Simulation summary

Within HSE06-D3(BJ)//r2SCAN+rVV10, the reaction Hf* + iPrOH(g) → Hf(OiPr)* + H* (on O) at a top Hf atom (originally bonded to 6 O) on bare monoclinic HfO2(-111) (1.31 nm² cell) (remark: not checked against measurements) is found to have a reaction energy of the ligand's uptake of -1.93 eV.
Within r2SCAN+rVV10, the reaction Al(acac)2* + F* + Hacac(g) → Al(acac)3* + HF(g) at a top Al atom (originally bonded to 2 O and 2 F) on amorphous Al₂O₃ with 7.2 F/nm² (periodic surface cell, 1.11 nm² in area) (remark: not checked against measurements; a state may be metastable; crowded by its periodic images; one patch of a glass that a learned potential made; the surface is metastable, as it has a lower form) is found to have a reaction energy of the ligand's uptake of 0.58 eV.